r2SCAN meta-GGA gives Hf2Zr4C3S3 (C2/c) an orbital-resolved DOS at E_F for Hf 5d (eV⁻¹ per Hf atom) of 0.25, an orbital-resolved DOS at E_F for Zr 4d (eV⁻¹ per Zr atom) of 0.31, an orbital-resolved DOS at E_F for C 2p (eV⁻¹ per C atom) of 0.028 and an orbital-resolved DOS at E_F for S 3p (eV⁻¹ per S atom) of 0.027.